First-principles data

HfO2(-111) in the monoclinic phase, hydroxylated, with 2.3 atop and 2.3 bridge-site OH per nm² and 3.1 OH per nm² exchanged for Br, reaction OH(surface) + 1/2 Br2(g) → Br(surface) + 1/2 O2(g) + 1/2 H2(g), A = 1.31 nm² per surface cell by HSE06//r²SCAN+rVV10 (remark: not checked against measurements) -> mean reaction energy between zero coverage and this coverage 1.65 eV
wurtzite BeO in P63mc, P on O's site by r2SCAN -> nearest-neighbour P–O distance, charge state +5 1.61 Å, off-centre displacement of the P atom at charge +5 1.36 Å, nearest-neighbour P–O distance, charge state +2 1.76 Å, off-centre displacement of the P atom at charge +2 0.42 Å, nearest-neighbour P–Be distance, charge state +1 1.92 Å, off-centre displacement of the P atom at charge +1 0.29 Å
an O vacancy near the interface of amorphous HfO2 on amorphous In3GaZn2O8, 0.5 Å into the amorphous In3GaZn2O8 from interface 2, total charge +2, reaction: H in the O vacancy + H on a nearby anion → the vacancy + H2 by HSE06 + transition-state theory with a kT/h prefactor (remark: one path at one site in one model; not checked against measurements) -> lg(k_f/s⁻¹), ZPE-corrected, at 125 °C -1.8, lg(k_f/s⁻¹), ZPE-corrected, at 400 °C 4.4
Br-covered Re(0001) (3.8 Br atoms per nm² on the terrace), etch step *ReBr2 + *Br → ReBr3(g) (the Re is an adatom, and takes Br from the terrace), A = 1.05 nm² per surface cell by r²SCAN+rVV10 (remark: not checked against measurements) -> reaction energy to the adsorbed product in its lowest form found 0.70 eV
the reaction Sc(Cp)* → Sc(cyclo[CCHCHCHCH])* + H* on Sc/Si-terminated ScSi(010) (axes c < a < b) by RPBE//rev-vdW-DF2 (remark: this method puts whole depositions too far uphill; the program warned about an electronic state) -> reaction energy for separately adsorbed reactants and products 0.00 eV
gas-phase electron-impact dissociative ionization C2F5 + e⁻ → F⁺ + CF3CF + 2e⁻, parent molecule: pentafluoroethyl radical by B2GP-PLYP-D3(BJ)//ωB97X-D3(BJ) (remark: not checked against measurements) -> thermochemical threshold at 0 K 22.19 eV
antipolar orthorhombic (Pbca) Hf0.5Zr0.5O2, clamped to the polar phase's (111) plane at +2% biaxial strain, in its own lowest orientation, one quasi-random Hf16Zr16O64 cell by r²SCAN+rVV10 -> volume/cation 34.13 Å3, σ_∥ (mean in-plane stress, tensile positive) 8.4 GPa
amorphous In-Ga-Zn oxide (In:Ga:Zn = 2:1:1), O atom (bonded to 2 In, 1 Ga and 1 Zn; 3.88 Å from the defect) at interstitial H (charge -1; as H on metal; nearest metals Zn at 1.6 Å, In at 1.8 Å, In at 3.2 Å, In at 3.4 Å and Ga at 3.5 Å) by LAK on r²SCAN geometries (remark: such values missed their lab check; a learned potential made the glass; usually not the lowest form at this charge; includes a lasting rearrangement of the glass) -> ¹⁷O C_Q -1.22 MHz
C in Fd-3m, vacancy of C, charge -2, spin 1, about C3v symmetry by HSE06 (remark: such values missed their lab check; not corrected for spin contamination) -> spin-spin dipolar zero-field splitting parameter D 3396 MHz, magnitude of the transverse zero-field splitting from dipolar spin-spin coupling alone 0.00 MHz
coherent epitaxial Mo film on Au(110) by PBEsol (remark: the same calculation in r2SCAN+rVV10 missed its lab check on wetting) -> ΔE per atom for adding monolayer 1 from unstrained bulk metal (< 0 for wetting) 2.17 eV, energy change per atom on transferring metal from its unstrained bulk to monolayer 2 -0.05 eV, energy change per atom on transferring metal from its unstrained bulk to monolayer 3 -0.14 eV, energy per unit area to cover the bare substrate with one monolayer taken from the bulk metal 2.94 J/m², E_b per atom at 1 ML vs. free atoms (positive = bound) 4.95 eV, energy cost per atom of placing the first monolayer in the second layer, with the substrate's top layer above it -1.03 eV
amorphous indium gallium zinc oxide with an atomic ratio of In:Ga:Zn = 2:2:1, Ga atom (bonded to 5 O; 2.91 Å from the defect) at interstitial H (charge -1; as a hydroxyl; nearest metals Ga at 2.4 Å, Zn at 2.6 Å, Zn at 2.6 Å, In at 2.8 Å and Ga at 2.9 Å) by HSE06 on r²SCAN geometries (remark: such values missed their lab check; a learned potential made the glass; it may ionize in a larger cell; metals trap two of the electrons, and in HSE06 such forms are almost never as stable as charge +1) -> C_Q(⁷¹Ga) -10.2 MHz
amorphous InGaZnO4 (cooled at 270 K/ps), O atom (bonded to 2 In and 1 Ga; 3.51 Å from the defect) at an O vacancy (charge 0; the missing O was bonded to 2 In and 2 Zn; nearest metals Zn at 1.7 Å, In at 1.9 Å, In at 2.1 Å, Zn at 2.6 Å and Zn at 3.2 Å) by HSE06 on r²SCAN geometries (remark: such values missed their lab check; a learned potential made the glass) -> ¹⁷O C_Q 5.33 MHz
Ru(acac)2(CO) adsorbed on Ru(10-11), acac: acetylacetonate by r²SCAN+rVV10//rev-vdW-DF2 (remark: the same calculation in rev-vdW-DF2 missed its lab check; some starts fell apart, so it may be short-lived) -> E_f (vs. Ru(s), CH4(g), H2O(g), H2(g)) 9.06 eV
pristine W(110), HfI4 adsorbed on a full inhibitor layer of pyridine (bound by pyridine → C5H4N* + ½ H2; 4.7 per nm²), less one molecule per cell,, slab cell with a surface area of 1.48 nm² by optB88-vdW//r²SCAN+rVV10 (remark: not checked against measurements; it binds more strongly between the inhibitors) -> adsorption energy for molecular (undissociated) adsorption, negative if favourable -1.02 eV
clean β-Si3N4(0001) surface, gain peak (mostly the symmetric C-H stretch of CH3 bonded to N) in the infrared difference spectrum (after less before, reacting groups only, field normal to the surface, 20 cm-1 line width) of the step Hf(NEtMe)4 → Hf(NEtMe)3* + NEtMe*, A_cell = 1.5 nm² by r²SCAN+rVV10 (remark: such values missed their lab check in r2SCAN+rVV10; the product may have lower forms) -> ν̃_harm 2947 cm-1
monoclinic zirconia in P21/c, substitutional niobium on the zirconium site (Nb_Zr), charge +1, atom: O with 1 Nb at 1.92 Å and 2 Zr at 2.16 to 2.24 Å, 1.9 Å from the defect by r2SCAN -> ground-state q_Bader(O) -1.22 e, defect-induced change in the Bader charge on oxygen 0.08 e
HF-assisted hydrolysis of the Si–O bond in the SiO2 cluster model SiF3-OSiH3 in aqueous solution, with 3 extra explicit water molecules and 1 M etchant, via an associative route by LC-ωPBE-D3(BJ)/SMD//B3LYP-D4 (remark: this method missed its lab check) -> ΔG of the reactant complex vs. separated reactants (25 °C) 30.2 kJ/mol, Gibbs free energy of the first transition state (Si-O bond formation) relative to the separated reactants at 25 °C 40.2 kJ/mol, Gibbs free energy at 25 °C of adduct intermediate Int1 referenced to the infinitely separated reactants 14.1 kJ/mol, free energy at 25 °C of the second activated complex (2 hydrogen transfers) relative to the sum of the individual reactant free energies 24.3 kJ/mol, Gibbs energy ΔG of the 2nd intermediate (addition complex) relative to the infinitely separated reactants at 25 °C 14.4 kJ/mol, relative Gibbs energy of intermediate 3 (adduct, 25 °C, separated reactants = 0) 37.4 kJ/mol
splitting of surface-bound Ta(NH)F3 into surface-bound TaF3 and NH on the nitrogen-terminated (10-11) face of the epsilon phase of TaN by RPBE//rev-vdW-DF2 (remark: the saddle has no imaginary mode on a rigid slab) -> reaction barrier measured from the adsorbed reactant 0.94 eV
In-Zn-O in the amorphous phase (In:Zn at. ratio 1:2), Zn atom (bonded to 4 O at 1.97 to 2.04 Å) (the lower in coupling of 2 such), no defects, quench #2 by LAK on r²SCAN geometries (remark: such values missed their lab check; a learned potential made the glass) -> zinc-67 quadrupolar coupling C_Q -10.6 MHz
hexagonal BaCuAs in P63/mmc, structure optimized with r2SCAN by r²SCAN with spin–orbit coupling + Boltzmann transport with a constant mean free path (remark: the same calculation in r2SCAN missed its lab check; without dispersion, so weakly bound layers or chains may lie too far apart; its Fermi surface is small, so slight doping could change this greatly; it has a gap, or nearly one, in some functional, so may be no metal; the mean Hall coefficient's sign depends on the scattering that is assumed; so anisotropic that a polycrystal's value can lie far from the mean) -> 295 K ordinary Hall coeff. (low field, B along a, − for electrons, + for holes) -148 ×10⁻¹⁰ m³/C, low-field ordinary Hall coeff. (295 K, B ∥ c, n-type negative) 103 ×10⁻¹⁰ m³/C, directionally averaged low-field Hall coefficient R_0 at T = 295 K -64.4 ×10⁻¹⁰ m³/C
Ge(100)-(2×1), OH + H on every dimer, non-alternating (all OH on the same side of the dimer row), reaction O-H* + SiH2(NEt2)2 → O-SiH2(NEt2)* + HNEt2 (first ligand exchange), lateral cell area of 1.28 nm² by ωB97M-V//r²SCAN+rVV10 (remark: r2SCAN+rVV10 missed its lab check on barriers; crowded by its periodic images) -> activation energy from the adsorbed state 0.53 eV, energy of the transition state above the separated reactants -0.37 eV, reverse reaction barrier relative to the adsorbed product state 1.06 eV, overall energy barrier including desorption (largest rise from any state to a later one) 0.53 eV
the gas-phase dissociative electron attachment e⁻ + hfac → CF3CCHC(O)CF3⁻ + O, parent molecule: the neutral radical of the hexafluoroacetylacetonato ligand by B2GP-PLYP-D3(BJ)//ωB97X-D3(BJ) (remark: not checked against measurements) -> thermochemical threshold at 0 K 2.15 eV
InF3(01-12), reaction In* + F* + H2(g) → InH* + HF(g) at a top In atom (originally bonded to 6 F), 1.17 nm² cell by HSE06-D3(BJ)//r²SCAN+rVV10 (remark: not checked against measurements; a state may be metastable) -> energy change on ligand uptake 1.08 eV
MoOF* → MoO* + F* on Mo(110) by rev-vdW-DF2 -> d(Mo–F) at the transition state for the bond being cleaved 2.55 Å, rigid-slab imaginary frequency at the first-order saddle point, given as a positive number 123 cm-1, Bader charge on the adsorbate in the transition state (net) -1.30 e, ΔZPE‡ (forward) -0.02 eV
gaseous Cu(mmp)2, mmp: 1-methoxy-2-methyl-2-propoxo by PBE0-D3(BJ) -> shortest centre–ligand Cu–O bond length 1.836 Å, r_max(Cu–O), central atom to ligand 2.032 Å, q_IAO of the central Cu 1.25 e, Bader charge of the central Cu atom 1.21 e
amorphous indium gallium zinc oxide with an atomic ratio of In:Ga:Zn = 4:2:3, O atom (bonded to 1 In, 1 Ga and 1 Zn; 2.73 Å from the defect) at an O vacancy holding two H (charge +2; as one H on metal and a hydroxyl; the missing O was bonded to 2 In and 2 Ga; nearest metals Ga at 1.8 Å, Ga at 2.2 Å, In at 2.4 Å, In at 2.5 Å and Zn at 3.5 Å) by LAK on r²SCAN geometries (remark: such values missed their lab check; a learned potential made the glass) -> ¹⁷O C_Q 5.03 MHz
2H-molybdenum disulfide, substitutional lanthanum on the molybdenum site (La_Mo) by r²SCAN+rVV10 with HSE06 band edges (remark: this method missed its lab check) -> maximum stable charge state 0.00 e
unsupported 8-cation-layer (011) slab cleaved from ferroelectric o-Hf0.5Zr0.5O2 (Pca21), polar c axis, layer-by-layer Hf/Zr ordering, coverage of 1 H2O on each face with 1 H⁺ relocated from the positive to the negative face, both per 37 Å² by r²SCAN+rVV10 (remark: not checked against measurements) -> interlayer relaxation between cation layers 1 and 2 relative to the bulk (numbered from the positive polar surface) -22.0 %, interlayer relaxation between cation layers 2 and 3 relative to the bulk (numbered from the positive polar surface) 10.3 %, interlayer relaxation between cation layers 3 and 4 relative to the bulk (numbered from the positive polar surface) -3.0 %, interlayer relaxation between cation layers 4 and 5 relative to the bulk (numbered from the positive polar surface) 2.3 %, interlayer relaxation between cation layers 5 and 6 relative to the bulk (numbered from the positive polar surface) -1.9 %, interlayer relaxation between cation layers 6 and 7 relative to the bulk (numbered from the positive polar surface) 3.4 %
trimethylchlorosilane (TMCS) adsorbed on clean Ir(111), coverage 0.98 per nm², reacted: split into SiC3H9 (on Ir) and Cl (on Ir), 1 Si-Cl bond opened by vdW-DF2 (remark: the same calculation in r2SCAN+rVV10 missed its lab check; other products may be lower) -> adsorption energy with surface reaction, referenced to the gas-phase molecule (exothermic negative) -0.51 eV
CH3NCH adsorbed on Hf/N-terminated HfN(100) by rev-vdW-DF2 (remark: the program warned about an electronic state) -> shortest adsorbate-to-substrate C–Hf bond distance 2.34 Å, shortest adsorbate-to-substrate N–Hf bond distance 2.29 Å, longest intra-adsorbate C-H bond length 1.12 Å, longest intra-adsorbate C-N bond length 1.46 Å
ligand-exchange equilibrium [Sb(OH)4]⁻ + H4SiO4 ⇌ [Sb(H2SiO4)(OH)2(H2O)]⁻ + H2O in water, ligand, in any protonation state: silicate by DLPNO-CCSD(T)/CBS//B3LYP-D4 plus ωB97M-V/SMD solvation with no outer waters (remark: not checked against measurements, and ωB97M-V/SMD's mean absolute error on binding constants is 8.1 log units) -> logarithmic equilibrium constant log K at 25 °C 3.1
3C-silicon carbide in F-43m, substitutional tin on the silicon site (Sn_Si), charge q = 0, n_def = 1×10²⁰ cm⁻³ by HSE06 (partly with r²SCAN force constants) + T-matrix and Boltzmann transport (remark: the same calculation in r2SCAN missed its lab check; may not be converged in the phonon mesh; from a small supercell, whose images affect the defect strongly) -> lattice thermal conductivity (LTC) at T = 200 K 279 W m⁻¹ K⁻¹, lattice thermal conductivity (LTC) at T = 400 K 175 W m⁻¹ K⁻¹, lattice thermal conductivity (LTC) at T = 600 K 127 W m⁻¹ K⁻¹